We ran PET-OMat-S+D3(BJ) (machine-learned potential) on Cd3HgSe4 (Cm) and found that its V/N is 28.9 A^3/atom.